Relaxed structures from a DFT study of a recoiling Mo atom in MoS2; 2H polytype, bonded to 6 S, 150-atom cell at 0 K, at r2SCAN+rVV10's lattice, 36° from pointing at a bonded neighbour, on a line that passes 0.9 Å from the Mo atom 3.0 Å ahead

They can include metastable forms, forms that only their symmetry keeps from distorting, and reference structures, such as a clean host or a free molecule. Many lattices were held, and may come from another functional. Learned potentials proposed many of the starting structures, and made any amorphous part.

A supercell after a recoil (50 Mo and 100 S atoms), relaxed in r2SCAN:
150
Lattice="6.3464 5.4961 -12.4355 1.5866 8.2442 12.4355 15.8659 0 0" pbc="T T T"
S 10.988 6.391 -10.859
S 7.851 6.394 -10.845
S 14.131 6.406 -10.84
S 17.304 6.422 -10.778
S 20.556 6.494 -10.469
Mo 7.846 4.612 -9.283
Mo 10.973 4.563 -9.295
Mo 14.112 4.572 -9.282
Mo 9.393 7.308 -9.335
Mo 12.544 7.328 -9.301
Mo 15.682 7.323 -9.26
Mo 17.255 4.581 -9.24
Mo 20.43 4.596 -9.207
Mo 18.78 7.295 -9.117
S 7.847 6.353 -7.756
S 10.962 6.409 -7.755
S 9.399 3.643 -7.74
S 15.671 3.642 -7.713
S 18.83 3.614 -7.701
S 6.218 3.701 -7.719
S 12.536 3.657 -7.727
S 14.087 6.408 -7.729
S 17.162 6.37 -7.641
S 20.17 6.246 -7.39
Mo 20.692 8.327 -6.678
S 9.317 7.345 -4.653
S 6.051 7.373 -4.663
S 4.538 4.578 -4.597
S 7.72 4.578 -4.644
S 10.903 4.588 -4.634
S 14.075 4.591 -4.607
S 17.236 4.585 -4.595
S 12.491 7.34 -4.618
S 15.645 7.334 -4.592
S 18.806 7.339 -4.582
S 20.402 10.039 -4.641
S 7.722 10.093 -4.627
S 10.902 10.09 -4.622
S 14.072 10.085 -4.603
S 17.227 10.083 -4.592
Mo 6.141 3.674 -3.067
Mo 9.311 3.677 -3.085
Mo 12.482 3.672 -3.068
Mo 7.721 6.426 -3.125
Mo 10.89 6.423 -3.085
Mo 6.143 9.178 -3.065
Mo 9.306 9.168 -3.082
Mo 12.478 9.168 -3.061
Mo 2.959 3.668 -3.046
Mo 15.652 3.668 -3.046
Mo 4.526 6.414 -3.045
Mo 14.06 6.417 -3.049
Mo 17.224 6.413 -3.035
Mo 15.649 9.167 -3.04
Mo 18.812 9.165 -3.038
S 2.963 1.832 -1.497
S 6.143 1.846 -1.511
S 12.484 1.839 -1.513
S 15.649 1.832 -1.5
S 9.315 1.852 -1.52
S 4.557 4.58 -1.498
S 7.731 4.613 -1.541
S 10.889 4.594 -1.525
S 14.056 4.582 -1.498
S 17.235 4.578 -1.486
S 6.148 7.333 -1.54
S 9.291 7.329 -1.544
S 12.461 7.333 -1.511
S 15.638 7.332 -1.483
S 18.818 7.334 -1.484
S 7.728 10.086 -1.514
S 10.885 10.079 -1.515
S 14.057 10.085 -1.498
S 17.234 10.094 -1.488
S 20.421 10.1 -1.524
S 3.038 3.641 1.548
S 15.676 3.811 1.509
S 6.201 3.667 1.571
S 9.372 3.67 1.611
S 4.602 6.431 1.572
S 7.772 6.429 1.587
S 10.945 6.415 1.616
S 14.089 6.409 1.642
S 17.287 6.448 1.563
S 12.535 9.144 1.607
S 6.187 9.194 1.599
S 9.344 9.182 1.598
S 15.699 9.155 1.602
S 18.875 9.176 1.592
S 10.973 11.888 1.593
S 14.134 11.889 1.59
S 17.292 11.909 1.61
S 7.752 11.993 1.644
S 12.556 3.617 1.713
S 20.465 11.934 1.658
Mo 4.609 4.585 3.114
Mo 7.762 4.591 3.138
Mo 17.359 4.608 3.086
Mo 6.182 7.346 3.135
Mo 18.875 7.339 3.132
Mo 10.921 4.605 3.18
Mo 14.166 4.559 3.165
Mo 9.342 7.346 3.151
Mo 12.509 7.337 3.18
Mo 15.703 7.33 3.155
Mo 7.769 10.109 3.16
Mo 10.953 10.063 3.15
Mo 14.12 10.07 3.157
Mo 17.284 10.072 3.154
Mo 20.45 10.066 3.164
S 15.855 3.461 4.377
S 3.044 3.652 4.659
S 6.177 3.673 4.681
S 9.308 3.681 4.712
S 4.598 6.413 4.675
S 7.753 6.424 4.692
S 10.907 6.446 4.724
S 14.124 6.406 4.711
S 17.308 6.401 4.68
S 18.863 9.143 4.704
S 6.185 9.165 4.702
S 9.348 9.179 4.704
S 12.531 9.168 4.72
S 15.703 9.154 4.711
S 12.311 3.634 4.923
S 2.966 7.341 7.82
S 6.138 7.337 7.826
S 9.308 7.333 7.825
S 12.471 7.344 7.811
S 15.664 7.346 7.805
S 4.548 10.085 7.831
S 7.72 10.082 7.819
S 10.895 10.081 7.809
S 14.073 10.088 7.812
S 17.249 10.09 7.826
Mo 14.071 6.43 9.343
Mo 1.376 6.422 9.366
Mo 4.548 6.42 9.375
Mo 7.723 6.421 9.382
Mo 10.899 6.424 9.382
Mo 2.963 9.166 9.381
Mo 6.137 9.168 9.379
Mo 9.312 9.171 9.371
Mo 12.485 9.173 9.363
Mo 15.657 9.169 9.366
S 2.959 7.333 10.93
S 6.133 7.336 10.932
S 9.312 7.345 10.93
S 12.5 7.342 10.916
S 15.646 7.337 10.915
